Compound, System, Method, Si-C distance at the transition state (a bond that the reaction forms) [Å], Silicon–oxygen separation in the transition state for the bond that breaks [Å]
α-cristobalite SiO2(101) with 4.9 F per nm², "etch step (*O)3SiF + CF3(g) → (*O)2SiF(CF3) + *O• (CF3• breaking the Si-O back bond, from the Si side), 1.63 nm² cell", r2SCAN+rVV10, 1.92, 2.17